Calculated properties

GGA-PBEsol predicts that Co3AlNi2 (No. 156) has a lowest Γ-point phonon frequency excluding acoustic modes (imaginary reported as negative) of 86.74 cm⁻¹.
MACE-MPA-0 (machine-learned potential) predicts that Rb2MgSiS4 (I-42m) has a lowest Γ-point phonon frequency excluding acoustic modes (imaginary reported as negative) of 24.24 cm⁻¹.
HSE gives Ni3Pb (P63/mmc) a lowest Γ-point phonon frequency excluding acoustic modes (imaginary reported as negative) of 79.39 cm⁻¹.
GGA-PBEsol gives TiVMoPt (No. 216) a lowest Γ-point phonon frequency excluding acoustic modes (imaginary reported as negative) of 159.3 cm⁻¹, a total EPC strength λ of 0.561 and a mean free path l_e of conduction electrons at 300 K of 2.331 nm.
GGA-PBEsol predicts that W2Mo4RuAg (No. 47) has a lowest Γ-point phonon frequency excluding acoustic modes (imaginary reported as negative) of 71.01 cm⁻¹.
r²SCAN gives Co2NiAl3 (No. 12) (under biaxial strain of -4.5% in the (001) plane) a lowest Γ-point phonon frequency excluding acoustic modes (imaginary reported as negative) of 196.2 cm⁻¹.
rev-vdW-DF2 predicts that Y2B (R-3m) (on the lattice of Y2C) has a lowest Γ-point phonon frequency excluding acoustic modes (imaginary reported as negative) of 111.8 cm⁻¹.
MACE-MPA-0 (machine-learned potential) predicts that VTiSi2C4 (P3m1) has a lowest Γ-point phonon frequency excluding acoustic modes (imaginary reported as negative) of 87.42 cm⁻¹.